- Hg₃Li (P6₃/mmc, #194): r²SCAN K0 32 GPa
- A15 IrMo₃: PBEsol fully quasi-harmonic average linear thermal expansivity at 300 K using the PBEsol functional 8.5 ppm/K, fraction of the positive contribution to thermal expansion canceled by modes with negative Grüneisen parameters at 300 K (PBEsol) 0.00 %
- UMoO5 (Pcca): r²SCAN+U K0 164 GPa
- Mg₄Bi₂O₉ (P3̄c1, #165): HSE06 E_form -1.85 eV/atom
- MgBiO₃ (R3, #146): r²SCAN lattice thermal conductivity along the a axis at 300 K from the Boltzmann transport equation with r2SCAN 3.50 W/(m K), lattice thermal conductivity along the b axis at 300 K (BTE, r2SCAN) 3.50 W/(m K), r2SCAN BTE lattice thermal conductivity along c at 300 K 3.61 W/(m K), thermal-conductivity-weighted median phonon mean free path at 300 K from r2SCAN BTE calculations 55.5 nm, direction-averaged phonon thermal conductivity of the isotopically pure crystal at 300 K from the Boltzmann transport equation with r2SCAN 3.54 W/(m K), proportion of heat-carrying phonon scattering due to four-phonon interactions in an r2SCAN BTE calculation at 300 K 5.6 %
- Ga₂Ca₃N₄ (C2/c, #15): r²SCAN lattice thermal conductivity along the a axis at 300 K from the Boltzmann transport equation with r2SCAN 4.47 W/(m K), lattice thermal conductivity along the b axis at 300 K (BTE, r2SCAN) 4.37 W/(m K), r2SCAN BTE lattice thermal conductivity along c at 300 K 5.31 W/(m K), thermal-conductivity-weighted median phonon mean free path at 300 K from r2SCAN BTE calculations 42.4 nm, direction-averaged phonon thermal conductivity of the isotopically pure crystal at 300 K from the Boltzmann transport equation with r2SCAN 4.75 W/(m K), proportion of heat-carrying phonon scattering due to four-phonon interactions in an r2SCAN BTE calculation at 300 K 9.8 %
- GaZnBa₃ (Cmcm, #63): r²SCAN+rVV10 current spin polarization P (majority minus minority) 0.00 %, r.m.s. velocity on the Fermi surface 4.45 10⁵ m/s, lowest plasma frequency ωp along any direction 1.54 eV, ρλ 29.3 10⁻¹⁶ Ω m², ρ0λ along the optimal transport axis 21.0 10⁻¹⁶ Ω m², product of bulk resistivity and mean free path along the least favourable axis 105.8 10⁻¹⁶ Ω m²
- HfBaN₂ (P4/nmm, #129): r²SCAN cell volume per atom 17.9 Å³/atom